First-principles data

bare β-Si3N4(0001), C atom (bonded to H and C, and to Si of the surface) of intact adsorbed dicobalt hexacarbonyl tert-butylacetylene, coverage 0.67 per nm² / HSE06 ΔSCF on r2SCAN+rVV10 geometries (remark: not checked against measurements; the surface is metastable, as it has a lower form; partly dissociated, with a bond stretched by over 18%; at best metastable, as a reacted form is lower; a bond of the surface opens) / core-level C 1s binding-energy shift (relative to C bonded to H, C and 2 Co in gaseous CCTBA) -2.24 eV
fluorinated monoclinic HfO2(001), with 7.6 bridging F per nm², C atom (bonded to O and 2 C) of intact adsorbed hexafluoroacetylacetone (enol), coverage 0.95 per nm² / PBEsol ΔSCF on r2SCAN+rVV10 geometries (remark: not checked against measurements; one of several forms of this termination; the surface is metastable, as it has a lower form; at best metastable, as a reacted form is lower) / C 1s binding energy shift relative to C bonded to O and 2 C in gas-phase Hhfac (heavy-atom neighbors at 1.23, 1.43 and 1.54 Å) -2.09 eV
(101)-oriented α-cristobalite SiO2 with a single-silanol surface concentration of 4.9 × 10¹⁴ cm⁻², C atom (in C7H9Mn; bonded to H, 2 C and Mn; one of 4 alike) of the adsorbed product of the step O-H* + Mn(EtCp)2 → O-Mn(EtCp)* + EtCpH, 0.61 nm⁻² coverage / PBEsol ΔSCF on r2SCAN+rVV10 geometries (remark: not checked against measurements; the free molecule's spin state is unsure; the product may have lower forms) / XPS chemical shift of C 1s vs. C bonded to 4 H in CH4(g) -1.31 eV
4H-SiC [P63mc], Cd on Si's site, 4H polytype, charge -2, on the Si site with 4 C at 1.88 to 1.89 Å, atom: C with 3 Si at 1.81 Å and 1 Cd at 2.15 Å, 2.2 Å from the defect / HSE06 ΔSCF on r2SCAN geometries (remark: such values missed their lab check) / ΔE_B(C 1s) relative to the same site in the perfect lattice -1.78 eV / C 1s XPS chemical shift vs. the mean of all carbon sites in the defect-free crystal -1.76 eV
adsorbate-free (100) surface of Si0.5Ge0.5 with p(2×2)-ordered tilted dimers, C atom (bonded to 2 C and O) of intact adsorbed acetylacetone (enol), 0.82 nm⁻² coverage / PBEsol ΔSCF on r2SCAN+rVV10 geometries (remark: not checked against measurements; one random arrangement of the alloy; less sure, as electrons probably drifted into a level that the hole pulls down) / C 1s core-level shift relative to C bonded to O and 2 C in gas-phase Hacac (heavy-atom neighbors at 1.31, 1.38 and 1.49 Å) -2.00 eV
H-covered Ru(0001) (θ = 1 ML, fcc sites), C atom (bonded to 3 H and C; one of 3 alike) of intact adsorbed (3-aminopropyl)triethoxysilane, 0.63 nm⁻² coverage / PBEsol ΔSCF on r2SCAN+rVV10 geometries (remark: not checked against measurements; at best metastable, as a reacted form is lower) / core-level C 1s binding-energy shift (relative to C bonded to 3 H and C in gaseous APTES, after adding the adsorbate-free surface's work function) -0.51 eV
amorphous Al2O3 with 7.2 F per nm², C atom (bonded to 2 F and C; C-F 1.30 Å, C-C 1.33 Å) of intact adsorbed hexafluorobutadiene, coverage 0.90 per nm² / r2SCAN ΔSCF on r2SCAN+rVV10 geometries (remark: not checked against measurements; one small patch, and a learned potential made the glass; the surface is metastable, as it has a lower form) / ΔE_B(C 1s) relative to C coordinated by 2 F and one C in C4F6 gas 0.78 eV / C 1s BE shift due to initial-state effects (ref. C bound to 2 F and C in C4F6 vapour) 1.53 eV / final-state contribution to the C 1s core-level shift relative to C bonded to 2 F and C in gas-phase C4F6 -0.75 eV
bare (111)-oriented iridium surface, C atom (bonded to H and 2 C) of intact adsorbed Ir(acac)3, 0.63 nm⁻² coverage / RPBE ΔSCF on r2SCAN+rVV10 geometries (remark: not checked against measurements; a charge-transfer final state, so the main line may lie higher) / core-level C 1s binding-energy shift (relative to C bonded to H and 2 C in gaseous Ir(acac)3, after adding the adsorbate-free surface's work function) 0.53 eV